Simulation summary

| compound | space group | system | method | remark | defect formation energy [eV] |
|---|---|---|---|---|---|
| ordered GaP0.75As0.25 | P2221 | neutral vacant Ga site (VGa) (next to 1 As and 3 P), 32-atom supercell, referenced to the pure elements | r2SCAN | - | 4.31 |
| LaBiRu2O6 | Imm2 | neutral vacant O site (VO) (site 3 of 3), 30-atom supercell, referenced to the pure elements | r2SCAN | - | 3.40 |
| TlAt | Fm-3m | neutral Tl-on-At antisite (TlAt), supercell size: 32 atoms, chemical potential limit: Tl-rich | r2SCAN | doubtful: the cell's symmetry or starting geometry may have kept it from a lower structure | 1.78 |
| La12Y3Sc | P4/mmm | neutral vacant La site (VLa) (site 3 of 5), 32-atom supercell, referenced to the pure elements | PET-MAD-S 1.6 (machine-learned potential) | doubtful: it relaxed to a cell whose proportions differ from the given one's by over 8% | 1.29 |
| PbPdO2 | Imma | neutral vacant Pb site (VPb), 32-atom supercell, referenced to the pure elements | r2SCAN+rVV10 | - | 3.71 |
| Hf3ZrC2N2 | C2/m | neutral Hf vacancy (next to 3 C and 3 N), 32-atom cell, from the pure elements | PBEsol | - | 5.56 |
| Al5Ge | Cmmm | neutral interstitial B atom (B_i), supercell size: 36 atoms, chemical potential limit: Ge-rich | r2SCAN | - | 0.95 |
| MnPd5 | Amm2 | neutral Pd vacancy (site 3 of 3), 36-atom cell, Pd-rich | r2SCAN | doubtful: it includes the strain energy of another functional's geometry | 1.18 |